Calculated properties

compound	symmetry	case	functional	remark	result
K2VBr6	C2/m	-	LDA	-	density of states within about 0.2 eV of the Fermi energy 0.747 states/eV per atom; electron spin polarization in an energy window around E_F 100 %; maximum site-projected spin moment 1.215 μB
Au2Ga5	-	(001)-oriented film, about 10 Å thick (on the ordered crystal's own axes), with Ag for the outermost Au	HISS	-	density of states within about 0.2 eV of the Fermi energy 0.276 states/eV per atom
Co3Pt	I4/mmm	-	r2SCAN	-	density of states within about 0.2 eV of the Fermi energy 0.902 states/eV per atom; electron spin polarization in an energy window around E_F -67.14 %; maximum site-projected spin moment 2.001 μB
AuIn3	-	(100) film, about 10 Å thick, with Ag for the outermost In	r2SCAN	doubtful: the cells may differ in a second way, such as a distortion that only some of them made, so their differences needn't come from the stated change	density of states within about 0.2 eV of the Fermi energy 0.465 states/eV per atom